{"compound": "Mg3Cu4Ge2", "space_group": "P-62m, No. 189", "method": "DFT-r2SCAN", "ħω_p (intraband, unscreened) [eV]": 5.59, "minimum unscreened ħω_p over polarizations [eV]": 5.07, "energy of the lowest-lying plasmon [eV]": 14.87, "Q_LSP (−ε′/ε″) at 633 nm": 0.46, "total solar absorptance of an opaque surface [%]": 31, "luminous transmittance of a 10 nm thick film [%]": 23}
{"compound": "Ti2Co2Rh2ZnAl", "space_group": "P-4m2", "method": "DFT-r2SCAN", "normalized volume derivative of the magnetic moment, (V/M)(dM/dV)": 2.20, "bulk modulus B [GPa]": 186}
{"compound": "LiLa(CO3)2", "space_group": "C2/c, No. 15", "method": "DFT-r2SCAN", "La quadrupolar coupling magnitude [MHz]": 31.5, "highest ν_NQR(La) [MHz]": 6.43, "C-site V_zz [×10²¹ V/m²]": 3.09, "η of the EFG at C": 0.07}
{"compound": "Ca3Mg7Pd4", "space_group": "C2/m", "method": "DFT-r2SCAN", "avg. Bader vol. (Ca) [Å3]": 15.3, "avg. Bader vol. (Mg) [Å3]": 10.4, "avg. Bader vol. (Pd) [Å3]": 46.9}